First-principles data

We ran transition-state theory on PBEsol with r2SCAN+rVV10's prefactor on an adsorbed Ir monomer at a type-B step (triangular microfacet) on Au(111) (remark: the same calculation in r2SCAN+rVV10 missed its lab check on barriers; the adatom is metastable, as it's lower once it enters or rearranges the surface; functionals disagree on its spin) and found that its step-down hop rate per path at 25 °C is 190 s⁻¹, its step-down hop rate per path at 100 °C is 20000 s⁻¹, its step-down hop rate per path at 250 °C is 3.9e+06 s⁻¹ and its step-down hop rate per path at 400 °C is 7.3e+07 s⁻¹.
We ran transition-state theory on r2SCAN+rVV10 with PBEsol's prefactor on a single Ni atom adsorbed at an A-type, square-microfaceted step of Hf(0001) (remark: this method missed its lab check on barriers; the slab's magnetism may be an artefact) and found that its step-down hop rate per path at 25 °C is 5e-11 s⁻¹, its step-down hop rate per path at 100 °C is 1.9e-06 s⁻¹, its step-down hop rate per path at 250 °C is 0.33 s⁻¹ and its step-down hop rate per path at 400 °C is 260 s⁻¹.
We ran transition-state theory on RPBE with r2SCAN+rVV10's prefactor on a single In adatom at a close-packed step of Ag(100) (remark: the same calculation in r2SCAN+rVV10 missed its lab check on barriers) and found that its step-down hop rate per path at 25 °C is 2.2e+06 s⁻¹, its step-down hop rate per path at 100 °C is 3.5e+07 s⁻¹, its step-down hop rate per path at 250 °C is 8.3e+08 s⁻¹ and its step-down hop rate per path at 400 °C is 4.8e+09 s⁻¹.
When a single Al adatom at an A step (with a square microfacet) of Ir(111) is calculated with transition-state theory on PBEsol with r2SCAN+rVV10's prefactor (remark: the same calculation in r2SCAN+rVV10 missed its lab check on barriers), the step-down hop rate per path at 25 °C is 1.1e+09 s⁻¹, the step-down hop rate per path at 100 °C is 5.9e+09 s⁻¹, the step-down hop rate per path at 250 °C is 4e+10 s⁻¹ and the step-down hop rate per path at 400 °C is 1.1e+11 s⁻¹.